Calculated properties

Q: What does transition-state theory on r2SCAN+rVV10 give for the reaction O-H* + Mo(C6H6)2 → O-Mo(C6H6)(C6H6·H)* on model SiOCH: methylated a-SiO2, 2.8 Si-CH3 nm⁻², 1.4 OH nm⁻² (1.45 nm² slab cell, gas phase at 10 Pa) (remark: this method missed its lab check on sticking probabilities; a lower path may exist; a structure isn't fully relaxed; one patch of a glass that a learned potential made; the slab may have a lower form)?
A: The log10 of the gross forward rate per site in s⁻¹ at 250 °C, not corrected for the reverse reaction is -7.2.

Q: What does transition-state theory on r2SCAN+rVV10 give for the reaction [C5H4N]* + MoCl5 → Cl* + [C5H4N]MoCl4* at a full inhibitor layer of pyridine (bound by pyridine → C5H4N* + ½ H2; 4.5 per nm²), less one molecule per cell, on bare TiN(100) surface (1.78 nm² slab cell, gas phase at 10 Pa) (remark: not checked against measurements; with estimated vibrations)?
A: The log10 of the gross forward rate per site in s⁻¹ at 400 °C, not corrected for the reverse reaction is 4.0.

Task: estimate the transition-state theory on optB88-vdW//r2SCAN+rVV10 result for the reaction [O]* + Mo(CO)6 → [O]Mo(CO)5* + CO at a full inhibitor layer of pivalic acid (bound by tBuCOOH → C5H9O* + O* + ½ H2; 2.6 per nm²) on bare Mo(110) (1.54 nm² cell, gas at 10 Pa) (remark: not checked against measurements; no saddle was found; the products lie above the transition state; with estimated vibrations).
Answer: log10 of the gross forward rate per site in s⁻¹ at 250 °C, not corrected for the reverse reaction -10.4

Q: What does transition-state theory on rev-vdW-DF2//r2SCAN+rVV10 give for the reaction AlMe3 → AlMe2* + Me* (AlMe3 = trimethylaluminium) at a full inhibitor layer of aniline (bound by aniline → C6H6N* + ½ H2; 2.0 per nm²) on pristine W(110) (1.48 nm² slab cell, gas phase at 10 Pa) (remark: not checked against measurements; with estimated vibrations)?
A: The log10 of the gross forward rate per site in s⁻¹ at 250 °C, not corrected for the reverse reaction is 4.4.